{"formula": "Ba₇GaBi₂O₂(1 0 0)", "sg": "No. 139", "case": "7.9 Å film", "xc": "DFT (PBEsol)", "surface energy [J/m²]": 0.5}
{"formula": "KNbO3", "sg": "Amm2", "case": "Sr substituting for K, 1 in 6", "xc": "DFT (PBEsol)", "substitution energy [eV]": -2.5}